DFT results

Formula & Space group & Case & Functional & Remark & Result \\
\hline
Hg₃ZrS₂Cl₆ & P2₁/c & - & revM06 & - & calculated widest gap near the Fermi level 5.795 eV; calculated gap between filled and empty levels 5.795 eV \\
Ta₃Mo₄ & R3̄m & - & r2SCAN & - & lattice constant a 4.509 Å; lattice constant c 19.70 Å; density 13.31 g/cm³; mean distance to the nearest neighbour 2.728 Å; shortest distance between two atoms 2.709 Å \\
In₆Al₂N₅P₃ & Cm & neutral vacant In site (Vac_In) (site 6 of 6), 32-atom cell, from the pure elements & HSE06 & doubtful: it includes the strain energy of another functional's geometry & formation energy 6.5 eV \\
Mg₄ZrZn₅ & P4/mmm & - & r2SCAN & doubtful & density of states within about 0.2 eV of the Fermi level 0.302 states/eV per atom \\
Au₂SiO₃ & Cc & - & r2SCAN & doubtful: two programs disagree under PBEsol & mean distance to the nearest neighbour 1.755 Å; lattice constant b 11.39 Å; lattice constant c 5.007 Å \\
(010) La₆GeSe₅ surface & C2/m & 19.3 Å film & r2SCAN & - & work function 2.3 eV \\
BaMg₂Ag₄Zn & R3̄m & - & optB88-vdW & doubtful: it includes the strain energy of another functional's geometry & formation energy -0.2 eV per atom \\
Zr₅ScSn₂ & I4/mmm & - & PBEsol & - & density of states within about 0.4 eV of the Fermi level 1.130 states/eV per atom; shear modulus (Hill average) 40.76 GPa; Young's modulus (Hill average) 108.1 GPa; highest zone-centre vibration of the computed cell 216.4 cm⁻¹; energy of mixing from Sc3Sn and Zr3Sn in the Pm-3m structure -6.636 meV/atom; Poisson's ratio (Hill average) 0.326 \\
SrAuBi & F-43m & (110) surface, 12.5 Å film & PBEsol & - & mean distance to the nearest neighbour 2.958 Å; distance between the film's outermost nuclei 10.82 Å; shortest distance between two atoms 2.773 Å \\
Mg₂Rh₅NiB₂ & P4/mbm & neutral H interstitial (Hᵢ), 40-atom cell, from the pure elements & HSE06 & doubtful: it includes the strain energy of another functional's geometry & formation energy -0.2 eV \\
YNiO3 & Pnma & (001) surface, 7.7 Å film & r2SCAN+rVV10 & - & net magnetic moment 0.2 μB per atom \\
(001) V₂Mo₅ surface & C2/m & 13.6 Å film & PET-OMAD-S (machine-learned potential) & - & surface energy 3.4 J/m² \\
TaCo4Al5 & P4/mmm & (110) surface, 8.0 Å film & HSE06 & - & density of states within about 0.2 eV of the Fermi level 0.362 states/eV per atom \\
(110) Y₃PdAg₂ surface & P4/mmm & 10.0 Å film & r2SCAN+SOC & - & work function 3.3 eV \\
Ti5Se4 & I4/m & Ir substituting for Ti (12-fold site), 1 in 15 & LDA & doubtful: it includes the strain energy of another functional's geometry & substitution energy 1.0 eV \\
GeSbSe & C2/m & nanosheet, 1 layer & PBEsol+D3(BJ) & - & calculated smallest direct gap 0.679 eV \\
TaVSe₅ & Pmn2₁ & - & vdW-DF3-opt2 & doubtful: it includes the strain energy of another functional's geometry & formation energy -0.3 eV per atom \\
ordered RuGe₀.₅Si₀.₅ & Fm3̄m & Co-on-Ru substitution (Co_Ru), 1 in 16 & HSE06 & - & density of states within about 0.4 eV of the Fermi level 0.161 states/eV per atom \\
(112̄0) ordered Mg₀.₅Hg₀.₅I surface & R3̄m & 10.2 Å film & LDA & - & calculated band gap 2.3 eV \\
La₅CS₄ & - & (110) slab, about 13 Å thick ({210} on the underlying cubic axes) & PBEsol & - & work function 2.5 eV \\
Ir₂Rh₃ & P2₁/m & - & PET-OMAD-S (machine-learned potential) & - & volume 14 Å³ per atom \\
Nb₂Sn₂TeS₅Se₂ & Cm & - & r2SCAN+rVV10 & - & formation energy -0.7 eV per atom \\
Ca3STe2 & P63/mmc & neutral S vacancy, 36-atom cell, from the pure elements & SCAN+rVV10 & doubtful: it includes the strain energy of another functional's geometry & formation energy 5.4 eV \\
HfZrSi2Se8 & I-4 & - & PET-OMat-S (machine-learned potential) & - & bulk modulus 77 GPa \\
RuRh2Co & P4/mmm & (110) surface, 7.5 Å film & r2SCAN & - & net magnetic moment 0.9 μB per atom \\
YCo2In & Pmma & Ag substituting for In, 1 in 8 & vdW-DF2 & doubtful & net spin moment of the cell 18.67 μB \\
MgCuZn₂Se₄ & I4̄2m & - & HSE06 & - & calculated band gap 0.0 eV \\
InGa₂P₂Sb & Cm & neutral vacant P site (Vac_P) (next to 3 Ga and 1 In), 36-atom cell & r2SCAN & - & mean outward shift of the defect site's first shell of neighbours -0.133 Å; largest shift of a host atom 0.822 Å \\
La₄RhIn & C2/c & - & HISS & - & calculated band gap 0.0 eV \\
MoP2 & Cmc21 & Br substituting for P (4-fold site), 1 in 24 & PBEsol & - & density of states within about 0.4 eV of the Fermi level 0.223 states/eV per atom \\
Pd₁₂AuIn₃ & P4/mmm & Pb-on-In substitution (Pb_In) (site 2 of 2), 1 in 6 & r2SCAN+SOC & - & density of states within about 0.4 eV of the Fermi level 0.739 states/eV per atom \\
2H-niobium disulphide & P6₃/mmc & Au-on-Nb substitution (Au_Nb), 1 in 8 & vdW-DF-cx & - & density of states within about 0.4 eV of the Fermi level 0.536 states/eV per atom \\